Calculated properties

r2SCAN with half a core hole predicts that an O atom (neighbours Zn at 2.13 Å (which has 4 O), In at 2.16 Å (5 O), In at 2.16 Å (4 O), In at 2.28 Å (5 O); 2.83 Å from the defect) at an O vacancy (charge +2; the missing O was bonded to 3 In; nearest metals In at 2.2 Å, In at 2.3 Å, In at 2.4 Å, Zn at 2.8 Å and Ga at 3.4 Å) in amorphous InGaZnO4 (cooled at 3 K/ps) (remark: such values missed their lab check; a learned potential made the glass; includes a lasting rearrangement of the glass) has a shift of the onset of the O K-edge absorption (relative to the same atom without the defect) of -0.33 eV and a shift of the centroid of the O K-edge absorption (relative to the same atom without the defect) of -0.26 eV.